Crystal; Symmetry; Theory; ΔHf [eV per atom]
EuIrSn2; Cmcm, No. 63; DFT (LDA); -0.67